{"compound": "Mg2Zn5S6Se", "space_group": "R3m, No. 160", "method": "DFT-LDA", "formation energy per atom [eV/atom]": -1.01}
{"compound": "Sc2HfSiO7", "space_group": "Cm, No. 8", "method": "SevenNet-l3i5 (machine-learned potential)", "formation energy per atom [eV/atom]": -3.29}
{"compound": "Ge2SiN4", "space_group": "R3m, No. 160", "method": "GGA-PBEsol", "formation energy per atom [eV/atom]": -0.41}
{"compound": "SbVP2I2", "space_group": "P-6m2, No. 187", "method": "revPBE", "remark": "doubtful: it includes the strain energy of another functional's geometry", "formation energy per atom [eV/atom]": 0.02}
{"compound": "In4AlSb2As3", "space_group": "R3m, No. 160", "method": "PET-OMAD-S (machine-learned potential)", "formation energy per atom [eV/atom]": -0.15}
{"compound": "LuSe", "space_group": "F-43m", "method": "PET-OMAD-S (machine-learned potential)", "formation energy per atom [eV/atom]": -1.18}
{"compound": "Pb2SnSe3", "space_group": "Cmmm", "method": "PET-OMAD-S (machine-learned potential)", "formation energy per atom [eV/atom]": -0.50}
{"compound": "Ga5InP6", "space_group": "P3m1, No. 156", "method": "DFT-LDA", "remark": "doubtful: it includes the strain energy of another functional's geometry", "formation energy per atom [eV/atom]": -0.34}
{"compound": "Ag2BiGaO4", "space_group": "P-3m1", "method": "MACE-MPA-0 (machine-learned potential)", "formation energy per atom [eV/atom]": -1.01}
{"compound": "SnZrS4", "system": "freestanding sheet", "method": "MACE-MPA-0 (machine-learned potential)", "formation energy per atom [eV/atom]": -0.90}
{"compound": "NiBrI", "space_group": "R3m", "method": "GGA-PBE", "remark": "doubtful: it includes the strain energy of another functional's geometry", "formation energy per atom [eV/atom]": -0.42}
{"compound": "Ag2AlGaS4", "space_group": "I-4", "method": "r²SCAN", "formation energy per atom [eV/atom]": -0.78}
{"compound": "Heusler ZrCu2Al", "space_group": "Fm-3m, No. 225", "method": "MACE-MPA-0 (machine-learned potential)", "formation energy per atom [eV/atom]": -0.37}
{"compound": "Ag4PdNiSn2", "space_group": "Pm, No. 6", "method": "SevenNet-l3i5 (machine-learned potential)", "formation energy per atom [eV/atom]": -0.09}
{"compound": "ZnGa2S4", "space_group": "Aem2, No. 39", "method": "GGA-PBEsol", "formation energy per atom [eV/atom]": -0.74}
{"compound": "BaNi2AsBi", "space_group": "I4mm", "method": "MACE-MPA-0 (machine-learned potential)", "formation energy per atom [eV/atom]": -0.46}